Computed values

SrTa2O6 in P4/mmm, +1% biaxial strain in the (001) plane / GGA-PBEsol (remark: doubtful) / directional harmonic mean hole mass ⟨1/m_h*⟩⁻¹ 1.441 mₑ
Sn2TeO5 in P-421c / MS-B86bl / directional harmonic mean hole mass ⟨1/m_h*⟩⁻¹ 4.113 mₑ